formula & functional & interface separation energy [J/m²] & shortest nearest-neighbor distance across the interface [Å] & work function of the film minus that of the substrate [eV] \\
\hline
Al(100) on top of AuZn(100) & r²SCAN+rVV10 & 2.52 & 2.47 & -0.652 \\